Fe6AlGa2B6 in C2/m was studied in r2SCAN meta-GGA, where its avg. distance from Al to its 2 NNs equals 2.244 Å and its avg. distance from Ga to its 2 NNs equals 2.257 Å.